First-principles data

Ga6AlN2As5 [#8] | PET-OMAD-S (machine-learned potential) | bulk modulus B_0 80 GPa